First-principles data

Calculations on the gas-phase dissociative electron attachment e⁻ + AlMe3(C2H4) → AlMe3⁻ + C2H4 with PBE0-D3(BJ)//ωB97X-D3(BJ) (remark: not checked against measurements) yield a thermochemical onset at 0 K of 0.33 eV.
With PBE0-D3(BJ)//ωB97X-D3(BJ), we obtain for the gas-phase ion-pair formation e⁻ + ZrH(NHMe)3 → ZrH(NHMe)2⁺ + NHMe⁻ + e⁻ (remark: not checked against measurements) a thermochemical onset at 0 K of 9.54 eV.
Calculations on the gas-phase dissociative ionization e⁻ + GaHI2 → GaI2⁺ + H + 2 e⁻ with CCSD(T)//ωB97X-D3(BJ) (remark: not checked against measurements) yield a thermochemical onset at 0 K of 10.42 eV.
Calculations on the gas-phase dissociative electron attachment e⁻ + MeN=CH2 → CH2NCH2 + H⁻ (parent molecule: N-methylmethanimine) with CCSD(T)//ωB97X-D3(BJ) (remark: not checked against measurements) yield a thermochemical onset at 0 K of 3.04 eV.
With ωB97M-V//ωB97X-D3(BJ), we obtain for the gas-phase dissociative electron attachment e⁻ + InF2 → InF + F⁻ (remark: not checked against measurements) a thermochemical onset at 0 K of -0.78 eV.
Calculations on the dissociation of an isolated MoBr3 molecule into MoBr2 and Br⁻ upon capture of a free electron with r2SCAN-D4//ωB97X-D3(BJ) (remark: not checked against measurements) yield a thermochemical onset at 0 K of 0.10 eV.
With ωB97M-V//ωB97X-D3(BJ), we obtain for the gas-phase ion-pair formation e⁻ + RhCp(CO)(NMe3) → RhCp(NMe3)⁻ + CO⁺ + e⁻ (remark: not checked against measurements; the double hybrid and the other functionals disagree; a ground state's spin is unsure) a thermochemical onset at 0 K of 16.30 eV.
Calculations on the gas-phase dissociative ionization e⁻ + GeMe3(OSiMe3) → GeMe2(OSiMe3) + CH3⁺ + 2 e⁻ with PBE0-D3(BJ)//ωB97X-D3(BJ) (remark: not checked against measurements) yield a thermochemical onset at 0 K of 13.34 eV.
With PBE0-D3(BJ)//ωB97X-D3(BJ), we obtain for the gas-phase electron-impact dissociative ionization e + MnBr(CO) → Mn(CO)⁺ + Br + 2e (remark: not checked against measurements) a thermochemical onset at 0 K of 10.52 eV.
Calculations on the dissociation of an isolated ZrH3Cl molecule into ZrH2Cl and H⁻ upon capture of a free electron with r2SCAN-D4//ωB97X-D3(BJ) (remark: not checked against measurements; a structure keeps a stray imaginary mode) yield a thermochemical onset at 0 K of 2.30 eV.
With CCSD(T)//ωB97X-D3(BJ), we obtain for the CF2⁻ + CHF channel of dissociative attachment to C2HF3 in the gas phase (parent molecule: trifluoroethylene) (remark: not checked against measurements) a thermochemical onset at 0 K of 4.39 eV.
Calculations on the gas-phase dissociative electron attachment e⁻ + Sn(allyl)Me3 → Sn(allyl)Me2 + CH3⁻ with PBE0-D3(BJ)//ωB97X-D3(BJ) (remark: not checked against measurements) yield a thermochemical onset at 0 K of 2.91 eV.
With B2GP-PLYP-D3(BJ)//ωB97X-D3(BJ), we obtain for the gas-phase dissociative electron attachment e⁻ + SnMe3(NHtBu) → SnMe3 + NHtBu⁻ (remark: not checked against measurements) a thermochemical onset at 0 K of 2.36 eV.
Calculations on the gas-phase dissociative electron attachment e⁻ + Ni(PF3) → Ni⁻ + PF3 with r2SCAN-D4//ωB97X-D3(BJ) (remark: not checked against measurements; the double hybrid and the other functionals disagree) yield a thermochemical onset at 0 K of 0.66 eV.
Calculations on the gas-phase dissociative ionization e⁻ + SiCl2(OMe2) → SiCl2 + Me2O⁺ + 2 e⁻ with ωB97M-V//ωB97X-D3(BJ) (remark: not checked against measurements) yield a thermochemical onset at 0 K of 10.40 eV.
Calculations on the gas-phase dissociative ionization e⁻ + GeH2(NMe3) → GeH(NMe3) + H⁺ + 2 e⁻ with ωB97M-V//ωB97X-D3(BJ) (remark: not checked against measurements) yield a thermochemical onset at 0 K of 16.48 eV.